Computed values

formula  symmetry  functional  density of electronic states g(E) within roughly 0.2 eV on either side of the Fermi level [states/eV per atom]
Ni1 Te4 Ti1  P2/m, monoclinic  PBE  0.740